We ran HSE06 on a (100) slab of Rb$_{3}$NiO$_{2}$ (rubidium nickel oxide) (≈9 Å thick, Rb → Na substitution at the outermost Rb sites) and found that its maximum local spin moment is 0.981 μ_B. When a neutral S-on-Te antisite defect (next to 1 Cd and 3 Zn) in ordered Cd$_{0.25}$Zn$_{0.75}$S$_{0.25}$Te$_{0.75}$ in Pmm2, #25 (32-atom cell, chemical potentials of the pure elements) is calculated with MS-B86bl (remark: doubtful: it includes the strain energy of another functional's geometry), the E$_{form}$ is -0.39 eV.